With r2SCAN, we obtain for the Fe_In defect (site 1 of 2) in bixbyite indium(III) oxide (site fraction 1/16) a lattice parameter a of 10.11 Å, an average nearest-neighbor distance at the 6-coordinate dopant site of 2.067 Å and a relative change in mean atomic volume of -1.300 %.